DFT results

ordered Hf0.5Ti0.5O2 (No. 88), point defect Vac_O by r2SCAN with HSE06 band edges (remark: further charges may be stable) => no. of unpaired e⁻ (charge +2) 0.00, no. of unpaired e⁻ (charge +1) 1, no. of unpaired e⁻ (charge 0) 0.00